crystal, space group, functional, energy of mixing from Rh3P3I5Cl and Ir3P3I5Cl in the P31m structure [meV/atom]
IrRh2P3I5Cl, Cm, LDA, -2.039
Ir2RhP3I5Cl, Cm, LDA, -2.139